First-principles data

Task: estimate the MACE-MPA-0 (machine-learned potential) result for CaIrGa6 (P4/mmm).
Answer: bulk modulus K 67 GPa

Task: estimate the MACE-MPA-0 (machine-learned potential) result for Ga1 O1 Sc3 (C2/c).
Answer: bulk modulus K 87 GPa

Q: What does DFT-r2SCAN give for Mg1 N5 Sn4 (Immm)?
A: The bulk modulus K is 142 GPa.

Q: What does DFT-HSE06 give for C2 Cr1 N2 W3 (P3m1)?
A: The bulk modulus K is 408 GPa.